DFT results

Q: What does PBEsol give for a pseudomorphic Pd film on Al(100) (remark: the same calculation in r2SCAN+rVV10 missed its lab check on wetting)?
A: The formation energy per atom of monolayer 1 relative to the unstrained bulk metal (negative = wetting) is -1.04 eV, the formation energy per atom of monolayer 2 relative to the unstrained bulk metal is 0.23 eV, the formation energy per atom of monolayer 3 relative to the unstrained bulk metal is 0.08 eV, the excess surface energy of the monolayer-covered substrate over the bare substrate, bulk-metal reference is -2.07 J/m^2, the energy released per atom on forming the first monolayer from free gas-phase atoms (positive if exothermic) is 5.49 eV and the energy change per atom on swapping the first monolayer with the substrate's outermost layer is -0.42 eV.

Q: What does r²SCAN+rVV10 give for F on Te's site in alpha-GeTe in R3m?
A: The Bader charge on F for defect charge state q = +1 is -0.77 e and the Bader charge on F for defect charge state q = -1 is -0.79 e.

Q: What does PBE0-D3(BJ)//ωB97X-D3(BJ) give for gaseous WCpH2⁻ (triplet, anion of: (cyclopentadienyl)dihydridotungsten)?
A: The E_elec(S = 2) − E_elec(S = 1) is 0.13 eV.

Task: estimate the transition-state theory on HSE06-D3(BJ)//r²SCAN+rVV10 result for the reaction O-H* + Ti(NMe2)4 → O-Ti(NMe2)3* + HNMe2 (Ti(NMe2)4 = tetrakis(dimethylamido)titanium) on Cu2O(100) with a bridging OH density of 5.6 nm⁻², as a model of the native oxide on Cu (1.43 nm² periodic slab, gas held at 10 Pa) (remark: r2SCAN+rVV10 missed its lab check on sticking probabilities).
Answer: Arrhenius Ea of the reaction from the adsorbed state at 250 °C 0.21 eV, log10 of the first-order rate constant for reaction of the adsorbed species, in s⁻¹, at 250 °C 8.6, lg(k_rev/s⁻¹), T = 250 °C 8.0 and base-10 logarithm of the reactive sticking coefficient, 250 °C -0.1

Q: What does RPBE//rev-vdW-DF2 give for F atom adsorbed on the Si-terminated (112) surface of tetragonal MoSi2 (remark: the same calculation in rev-vdW-DF2 missed its lab check on binding energies)?
A: The free energy of adsorption with harmonic vibrational contributions at 200 °C and 10 Pa is -4.20 eV, the free energy of adsorption with harmonic vibrational contributions at 300 °C and 10 Pa is -3.99 eV and the free energy of adsorption with harmonic vibrational contributions at 400 °C and 10 Pa is -3.78 eV.

Q: What does RPBE//rev-vdW-DF2 give for CH3C(C)CH2 adsorbed on the Ni(111) surface (remark: the same calculation in rev-vdW-DF2 missed its lab check)?
A: The energy of formation from CH4(g) and H2(g) is 5.02 eV.

Task: estimate the scalar-relativistic MP2 result for the cadmium–barium neutral-atom pair in isolation (lowest-energy state found, with respect to the isolated atoms) (remark: not checked against measurements).
Answer: interaction potential at an internuclear distance of 0.45 Å 4875.4 eV, interaction potential at an internuclear distance of 0.5 Å 3598.4 eV, interaction potential at an internuclear distance of 0.7 Å 1183.0 eV, interaction potential at an internuclear distance of 0.8 Å 746.6 eV, interaction potential at an internuclear distance of 0.9 Å 472.1 eV and interaction potential at an internuclear distance of 1 Å 298.4 eV

Task: estimate the HSE06//r²SCAN+rVV10 result for the reaction O(surface) + 1/2 S2(g) → S(surface) + 1/2 O2(g) on previously adsorbate-free (-111) face of monoclinic-phase HfO2 in which 10.7 oxygen atoms per nm² have been exchanged for sulfur (surface area of 1.31 nm² per cell) (remark: not checked against measurements; a rebuilt layer, which a real surface needn't reach).
Answer: average ΔE of reaction over the coverage range from zero to the present coverage 2.16 eV

Q: What does PBEsol ΔSCF on r²SCAN geometries give for an Y-for-Si substitution (YSi) in zinc-blende Si0.5Ge0.5 (an ordered alloy, charge +1, atom: Y with 4 Ge at 2.70 to 2.86 Å and 4 Si at 3.41 to 3.42 Å, part of the defect) (remark: such values missed their lab check, which had only other elements; one k-point can split like atoms by about 0.3 eV)?
A: The Y 3d BE shift referenced to the yttrium-on-silicon defect with charge -1 is 0.36 eV.

Q: What does r²SCAN-D4//PBE0-D3(BJ) give for the gas-phase reaction WOF4(AsH3) → WOF4 + AsH3 (remark: this method missed its lab check)?
A: The bond strength as the dissociation enthalpy at T = 298 K is 31.8 kJ mol⁻¹.

Task: estimate the PBE0-D3(BJ)//ωB97X-D3(BJ) result for gaseous CHFBr (name: bromofluoromethyl radical) (remark: not checked against measurements).
Answer: vertical ionization potential 9.13 eV, vertical electron affinity EA_v 0.10 eV, AEA 1.17 eV and E(neutral) − E(anion) at the anion's equilibrium geometry 2.40 eV

Q: What does r²SCAN-D4//ωB97X-D3(BJ) give for the gas-phase dissociative electron attachment e⁻ + MgH(NEtMe) → Mg(NEtMe) + H⁻ (remark: not checked against measurements)?
A: The thermodynamic threshold (T = 0 K) is 2.17 eV.